First-principles data

In2Ga5As7 in Cm, Cm order with 33% unlike pairs by PBEsol+D3(BJ) (remark: doubtful: it includes the strain energy of another functional's geometry) → relative energy vs. the Cm ordering with 48% heteroatomic pairs 2.039 meV atom⁻¹
lead cadmium selenide (Pb2CdSe3) in P-3m1 by LDA → calculated energy band gap 0.18 eV
ordered Hf0.25Zr0.75S2 in C222 by LDA → enthalpy of formation -1.59 eV/atom
1T-CrTe2 in P-3m1 by HSE → highest spin moment of any atom 3.214 Bohr magnetons